{"formula": "Sn3Si5", "sg": "P3m1, trigonal", "case": "Mg_Si defect (site 3 of 5), 1 out of 20", "xc": "MACE-MPA-0 (machine-learned potential)", "substitution energy E_sub [eV]": 0.8}
{"formula": "karrooite (MgTi2O5)", "case": "(001) surface plane, slab thickness = 10.0 Å", "xc": "WC", "valence band maximum below the vacuum level [eV]": 5.9}
{"formula": "chalcopyrite BeSiN2(110) surface", "case": "slab thickness = 5.8 Å", "xc": "RPBE", "electron affinity (EA) [eV]": 3.1}
{"formula": "Pt4Tl2Bi3I3", "sg": "Cm, monoclinic", "case": "2D sheet, layer number N = 1", "xc": "r2SCAN+D3(BJ)", "formation enthalpy [eV/atom]": -0.2}